DFT results

Crystal, Symmetry, Case, Theory, Work function [eV], measured
HfZnGa(11-20) slab, P-6m2, -, GGA-PBEsol, 4.59, -
IrIn(221) slab, Pm-3m, -, r²SCAN, 4.69, -
Th2Ge(101) slab, I4/mcm, -, r²SCAN, 2.97, -
Ta2MnAl3(11-23) slab, R-3m, -, r²SCAN, 4.36, -
KSmB12(100) slab, Fm-3m, -, r²SCAN, 3.53, -
ZrWMo(211) slab, Imma, -, r²SCAN, 3.92, -
Ni2In3(01-11) slab, P-3m1, no spin, r²SCAN, 4.22, -
TaMo4(105) slab, I4/mmm, -, r²SCAN, 4.53, -
delta′-NbN(10-11) slab, P6_3/mmc, -, r²SCAN, 3.72, NbN (phase not stated): work function 3.92 eV
Ti5AlSb2(110) slab, I4/mcm, -, r²SCAN, 4.13, -
HfIr2Zn(210) slab, Fm-3m, -, r²SCAN, 4.13, -
CuS2Br6(1-20) slab, P-1, -, r2SCAN+rVV10, 5.49, -
Y4Mg3Ir2(001) slab, P2/m, -, DFT-LDA, 3.40, -
MoCoB2(102) slab, Pnma, -, r²SCAN, 3.91, -
Sr3Pt4Cd7(112) slab, C2/m, -, r²SCAN, 3.47, -
dhcp Pr(10-12) slab, P6_3/mmc, -, r²SCAN, 2.92, Pr (P63/mmc): work function 2.7 eV (value at 0 K)
LiSn(111) slab, Fd-3m, -, r2SCAN+rVV10, 2.88, -
Ti4Ga5(101) slab, I4/mmm, -, r²SCAN, 4.20, -
Li2Ca2Cu15(10-11) slab, R-3m, -, r²SCAN, 3.66, -
Sc4SiS2(023) slab, Cmcm, -, r²SCAN, 3.14, -
3R-CaGe2(10-11) slab, R-3m, -, r2SCAN+rVV10, 4.12, -
La5Si3O(100) slab, I4/mcm, -, r²SCAN, 2.22, -
Hf4SiN2, Cmcm, (130) surface, r²SCAN, 3.62, -
Zr2Si(332) slab, I4/mcm, -, r2SCAN+rVV10, 3.99, -